Calculations on cubic InN (pressure: 3 GPa) with HSE03 yield a computed band gap of 0.29 eV. In the lab, InN (zincblende, F-43m) at ambient pressure shows a band gap of 0.61 eV (direct).
Calculations on NiW5 (space group #65) (pressure: 7.5 GPa) with LAK yield a computed band gap of 0.00 eV.